Simulation summary

trigonal Mg2PI [P3m1, #156] | PBE | electron band mass: 0.35 m₀